Calculated properties

We ran DFT-PBEsol on Hf2GaAs3 [P-4m2] and found that its phonon-limited resistivity at 300 K is 28 μΩ cm.

We ran DFT (r2SCAN) on tetragonal Sc3Pd2Ga [P4/mmm, tetragonal] and found that its phonon-limited resistivity at 300 K is 23 μΩ cm.

When HfAgGa2 [P4/mmm] (on the lattice of NbAgGa2) is calculated with DFT (r2SCAN), the phonon-limited resistivity at 300 K is 13 μΩ cm.

We ran DFT (r2SCAN) on orthorhombic PtAg2 [Cmcm, orthorhombic] and found that its phonon-limited resistivity at 300 K is 3 μΩ cm.

When tetragonal Pt5InGa [P4/mmm, tetragonal] is calculated with DFT-PBEsol (remark: doubtful), the phonon-limited resistivity at 300 K is 20 μΩ cm.

When orthorhombic ordered Ta0.5Nb0.5B2 [Pmma, orthorhombic] (2/2 superlattice) is calculated with DFT-PBEsol, the phonon-limited resistivity at 300 K is 10 μΩ cm.

We ran DFT (r2SCAN) on tetragonal W2IrPt [I4/mmm, tetragonal] and found that its phonon-limited resistivity at 300 K is 16 μΩ cm.

We ran DFT (r2SCAN) on orthorhombic V3Zn [Cmmm, orthorhombic] and found that its phonon-limited resistivity at 300 K is 28 μΩ cm.

When orthorhombic PtPdGeSi [Pmn21, orthorhombic] is calculated with DFT-PBEsol, the phonon-limited resistivity at 300 K is 22 μΩ cm.

We ran DFT (r2SCAN) on tetragonal HfSb2 [I4/mcm, tetragonal] (remark: doubtful) and found that its phonon-limited resistivity at 300 K is 68 μΩ cm.

We ran DFT-PBEsol on cubic YTiAl4 [F-43m, cubic] and found that its phonon-limited resistivity at 300 K is 19 μΩ cm.

When tetragonal MoMgZn2 [P4/mmm, tetragonal] (lattice fixed to that of MoAgZn2) is calculated with DFT-PBEsol, the phonon-limited resistivity at 300 K is 19 μΩ cm.

We ran DFT-PBEsol on CaPd2PGe [I4mm] and found that its phonon-limited resistivity at 300 K is 30 μΩ cm.

When cubic MgHfIrRh [F-43m, cubic] is calculated with DFT (r2SCAN), the phonon-limited resistivity at 300 K is 9 μΩ cm.

We ran DFT-PBEsol on BaMgPt2In [I-4m2] and found that its phonon-limited resistivity at 300 K is 16 μΩ cm.

We ran DFT-PBEsol on tetragonal PdAuAg [I4mm, tetragonal] and found that its phonon-limited resistivity at 300 K is 2 μΩ cm.

When Pd3Au [Cmmm] is calculated with DFT-PBEsol, the phonon-limited resistivity at 300 K is 8 μΩ cm.

We ran DFT (r2SCAN) on Ta5NbCN2 [P3m1] and found that its phonon-limited resistivity at 300 K is 33 μΩ cm.

We ran DFT-PBEsol on trigonal Ni2Ga2Ge [P-3m1, trigonal] and found that its phonon-limited resistivity at 300 K is 10 μΩ cm.

We ran DFT (r2SCAN) on HfNbSnC [P-3m1] and found that its phonon-limited resistivity at 300 K is 20 μΩ cm.

When Ir2ZnGa [P4/mmm] is calculated with DFT-PBEsol, the phonon-limited resistivity at 300 K is 3 μΩ cm.

We ran DFT-PBEsol on TiS [P63/mmc] and found that its phonon-limited resistivity at 300 K is 35 μΩ cm.

We ran DFT-PBEsol on monoclinic SrNi3ZnAl [P2/m, monoclinic] and found that its phonon-limited resistivity at 300 K is 17 μΩ cm.

We ran DFT-PBEsol on hexagonal Nb4VC2N3 [P-6m2, hexagonal] and found that its phonon-limited resistivity at 300 K is 37 μΩ cm.

When cubic Y6Al2C [Fm-3m, cubic] is calculated with DFT-PBEsol, the phonon-limited resistivity at 300 K is 72 μΩ cm.

When orthorhombic LaRu2B2 [Fddd, orthorhombic] is calculated with DFT (r2SCAN), the phonon-limited resistivity at 300 K is 57 μΩ cm.

We ran DFT (r2SCAN) on cubic TiCu4Al [F-43m, cubic] and found that its phonon-limited resistivity at 300 K is 47 μΩ cm.

When rhombohedral Zn [R-3m, rhombohedral] is calculated with DFT-PBEsol, the phonon-limited resistivity at 300 K is 8 μΩ cm. Experiment gives Zn (cph, P63/mmc) a resistivity of 5.9 μΩ cm.

We ran DFT (r2SCAN) on ScZnGa5 [P4/mmm] and found that its phonon-limited resistivity at 300 K is 23 μΩ cm.

When hexagonal Ti6InSn2 [P-62m, hexagonal] is calculated with DFT (r2SCAN), the phonon-limited resistivity at 300 K is 70 μΩ cm.

We ran DFT-PBEsol on monoclinic TaTiGeSi3 [C2, monoclinic] and found that its phonon-limited resistivity at 300 K is 13 μΩ cm.

We ran DFT (r2SCAN) on tetragonal Au5Cu [P4/mmm, tetragonal] and found that its phonon-limited resistivity at 300 K is 3 μΩ cm.